Computed values

atomic F on the ferromagnetically ordered Ni(111) surface, the most weakly bound atom of an adsorbed layer of 10.5 F atoms/nm² (5 per cell), with the others left on the surface, most stable site / rev-vdW-DF2 / height of the fluorine atom over the uppermost atoms of the pristine surface 1.44 Å / shortest F–Ni distance 1.99 Å / distance from F to its nearest F neighbor in the adlayer 2.65 Å / Bader charge of the fluorine atom -0.60 e / change in the slab's total magnetization 2.0 Bohr magnetons
the transition state for diffusion of F into the Si-terminated PtSi(011) surface, axes b < a < c, the most weakly bound atom of an adsorbed layer of 10.1 F atoms/nm² (8 per cell), with the others left on the surface, between its most stable site on the surface and that up to 2.37 Å deep / rev-vdW-DF2 (remark: the layer reconstructs the surface, and other reconstructions may be lower; the saddle leads to a state with a displaced host atom; the saddle leads to a state with another adatom moved) / height of the fluorine atom over the uppermost atoms of the pristine surface -2.42 Å / shortest F–Si distance 1.71 Å / distance from F to its nearest F neighbor in the adlayer 4.84 Å / Bader charge of the fluorine atom -0.88 e